Computed values

B3LYP-D4/C-PCM run on first transition state in the aqueous cleavage of the Si-O bond of Si(OSiH3)(OH)2-OSiH3 (a cluster model of SiO2) by NH2OH (by its O), 3 further explicit waters, etchant at 1 mol/L, associative path; at this point: Si-O forms finished: length of the Si–O bond to the leaving group = 1.648 Å, absolute value of the imaginary frequency = 116 cm^-1, bond-forming Si–O distance = 2.375 Å, angle between the incoming and leaving groups at the reaction center = 81 deg
B3LYP-D4/C-PCM run on third intermediate in the aqueous cleavage of the Si-O bond of Si(OH)3-OSi(OH)3 (a cluster model of SiO2) by acid hydrolysis with H3O⁺, 4 further explicit waters, etchant at 1 mol/L, associative path; at this point: adduct finished: length of the Si–O bond to the leaving group = 2.014 Å
B3LYP-D4/C-PCM run on second transition state in the aqueous cleavage of the Si-O bond of Si(OH)3-OSi(OH)3 (a cluster model of SiO2) by acid hydrolysis with H3O⁺, 1 further explicit water, etchant at 1 mol/L, associative path; at this point: Si-O breaks and H transfer finished: length of the Si–O bond to the leaving group = 2.218 Å, absolute value of the imaginary frequency = 126 cm^-1
B3LYP-D4/C-PCM run on transition state in the aqueous cleavage of the Si-O bond of Si(CH3)3-OH (a cluster model of a low-k organosilicate) by HF2⁻, 3 further explicit waters, etchant at 1 mol/L, direct path with no adduct; at this point: Si-F forms, Si-O breaks and H transfer finished: length of the Si–O bond to the leaving group = 1.796 Å, absolute value of the imaginary frequency = 122 cm^-1, bond-forming Si–F distance = 2.373 Å, angle between the incoming and leaving groups at the reaction center = 175 deg
B3LYP-D4/C-PCM run on first intermediate in the aqueous cleavage of the Si-O bond of Si(NH2)3-OSiH3 (a cluster model of silicon oxynitride) by acid hydrolysis with H3O⁺, 3 further explicit waters, etchant at 1 mol/L, associative path; at this point: adduct finished: length of the Si–O bond to the leaving group = 1.660 Å
B3LYP-D4/C-PCM run on the second transition state in the aqueous cleavage of the Si-O bond of SiH3-OSiH3 (a cluster model of hydrogen silsesquioxane) by HF with H3O⁺, 3 further explicit waters, etchant at 1 mol/L, its parts already together, associative path; at this point: H transfer finished: length of the Si–O bond to the leaving group = 1.879 Å, absolute value of the imaginary frequency = 430 cm^-1
B3LYP-D4/C-PCM run on the fifth transition state in the aqueous cleavage of the Si-O bond of SiF3-OGe(OH)3 (a cluster model of SiGe's oxide) by HF, 3 further explicit waters, etchant at 1 mol/L, associative path; at this point: Si-O breaks finished: length of the Si–O bond to the leaving group = 2.699 Å, absolute value of the imaginary frequency = 43 cm^-1
B3LYP-D4/C-PCM run on first transition state in the aqueous cleavage of the Si-O bond of Si(OH)3-OSn(OH)3 (a cluster model of a silicate of Sn) by HF with H3O⁺, 3 further explicit waters, etchant at 1 mol/L, its parts already together, associative path; at this point: Si-F forms and H transfer finished: length of the Si–O bond to the leaving group = 1.634 Å, absolute value of the imaginary frequency = 148 cm^-1, bond-forming Si–F distance = 2.048 Å, angle between the incoming and leaving groups at the reaction center = 86 deg
B3LYP-D4/C-PCM run on second transition structure along the aqueous reaction pathway for F⁻-mediated Si–O scission in SiO2 modeled as a Si(OH)3-OSi(OH)3 cluster, no further explicit waters, etchant at 1 mol/L, associative path; at this point: Si-O breaks finished: length of the Si–O bond to the leaving group = 2.435 Å, absolute value of the imaginary frequency = 112 cm^-1
B3LYP-D4/C-PCM run on fourth intermediate in the aqueous cleavage of the Si-O bond of Si(OSiH3)F2-OSiH3 (a cluster model of SiO2) by H2PO4⁻, 3 further explicit waters, etchant at 1 mol/L, associative path; at this point: adduct finished: length of the Si–O bond to the leaving group = 1.922 Å
B3LYP-D4/C-PCM run on the first transition state in the aqueous cleavage of the Si-O bond of Si(CH3)(OH)2-OH (a cluster model of a low-k organosilicate) by HF2⁻, 3 further explicit waters, etchant at 1 mol/L, associative path; at this point: Si-F forms and H transfer finished: length of the Si–O bond to the leaving group = 1.676 Å, absolute value of the imaginary frequency = 140 cm^-1, bond-forming Si–F distance = 2.128 Å, angle between the incoming and leaving groups at the reaction center = 84 deg
B3LYP-D4/C-PCM run on third transition state in the aqueous cleavage of the Si-O bond of SiF2-O in the ring SiF2O(SiH2O)3 (a cluster model of SiO2) by HF2⁻, 3 further explicit waters, etchant at 1 mol/L, associative path; at this point: H transfer finished: length of the Si–O bond to the leaving group = 1.869 Å, absolute value of the imaginary frequency = 525 cm^-1
B3LYP-D4/C-PCM run on first transition state in the aqueous cleavage of the Si-O bond of SiF2-O in the ring SiF2O(SiH2O)4 (a cluster model of SiO2) by H3PO4, 3 further explicit waters, etchant at 1 mol/L, associative path; at this point: Si-O forms finished: length of the Si–O bond to the leaving group = 1.610 Å, absolute value of the imaginary frequency = 132 cm^-1, bond-forming Si–O distance = 2.222 Å, angle between the incoming and leaving groups at the reaction center = 84 deg
B3LYP-D4/C-PCM run on first intermediate in the aqueous cleavage of the Si-O bond of Si(OH)3-OAs(OH)2 (a cluster model of arsenic-doped oxide) by HF with H3O⁺, 3 further explicit waters, etchant at 1 mol/L, its parts already together, associative path; at this point: adduct finished: length of the Si–O bond to the leaving group = 1.660 Å, Si–F bond distance (new bond) = 1.700 Å, bond angle between the newly attached and departing groups = 95 deg
B3LYP-D4/C-PCM run on first intermediate in the aqueous cleavage of the Si-O bond of Si(OH)3-OAl(OH)3⁻ (a cluster model of a silicate of Al) by OH⁻, 3 further explicit waters, etchant at 1 mol/L, associative path; at this point: adduct (remark: continuum solvation is poor at so high a charge) finished: length of the Si–O bond to the leaving group = 1.640 Å
B3LYP-D4/C-PCM run on the third transition state in the aqueous cleavage of the Si-O bond of SiH2(OSiH3)-OSiH3 (a cluster model of hydrogen silsesquioxane) by HF with H3O⁺, 3 further explicit waters, etchant at 1 mol/L, its parts already together, associative path; at this point: Si-O breaks and 3 H transfers finished: length of the Si–O bond to the leaving group = 1.802 Å, absolute value of the imaginary frequency = 568 cm^-1